formula	symmetry	case	method	calculated band-gap energy [eV]
ordered Sn<sub>0.25</sub>Ge<sub>0.75</sub>O<sub>2</sub>	C2/m	under uniaxial strain of +1% in the [100] direction	GW (G₀W₀@PBE)	3.14
BaAgCl<sub>6</sub>	R-3m	-	DFT-PBEsol	0.00
Ca<sub>2</sub>GeSe<sub>4</sub>	P2<sub>1</sub>/m	-	DFT (r2SCAN)	1.60
Rh<sub>2</sub>CoPtAl<sub>4</sub>	R-3m	biaxial ε<sub>∥</sub> = -1%, (0001) plane	HISS	0.00